formula; space group; system; functional; distance from Si to its nearest atom (at the core, charge +1) [Å]; Löwdin charge of Si (at the core, charge +1) [e]; distance of its best site from the core's centre (charge +1) [Å]; excess Voronoi volume of its best site in the clean core (charge +1) [%]
InP; F-43m; Si on P's site at the In core of the 90° Shockley partial, Burgers vector 1/6⟨112⟩, line along ⟨110⟩, glide plane (111), core structure: glide set, with the double-period reconstruction, one defect per 16.7 Å of line; DFT-r2SCAN; 2.56; -0.23; 0.2; 0.9